Calculated properties

HSEsol run on Pd3FeZn2 in P4/mmm, on the lattice of Pd3FeCu2 finished: calculated Eg = 0.00 eV